Computed values

- ZrTiSi2 (space group Pmn2_1, orthorhombic), (100) face, d_slab = 9.3 Å: DFT-LDA (remark: doubtful: it includes the strain energy of another functional's geometry) surface energy γ 2.23 J m-2
- BaPb3 (space group R-3m, rhombohedral), (0001) face, d_slab = 22.6 Å: DFT-LDA surface energy γ 0.52 J m-2
- A-lanthana, (0001) face, d_slab = 12.4 Å: revPBE (remark: doubtful: it includes the strain energy of another functional's geometry) surface energy γ 0.59 J m-2
- Co2GeSi (space group P21), (001) surface, 17.8 Å film: DFT-LDA surface energy γ 2.38 J m-2
- Au2Ag (space group P-3m1, trigonal), (0001) face, d_slab = 14.1 Å: r²SCAN surface energy γ 0.75 J m-2
- In2CS (space group R3m, rhombohedral), (11-20) face, d_slab = 7.7 Å: GGA-PBE surface energy γ 0.73 J m-2
- tetrataenite (NiFe), (110) face, d_slab = 3.6 Å: PET-OMat-S (machine-learned potential) surface energy γ 2.45 J m-2
- SnSi4C3Ge2 (space group P3m1, trigonal), (11-20) face, d_slab = 5.2 Å: PET-OMAD-S (machine-learned potential) surface energy γ 0.99 J m-2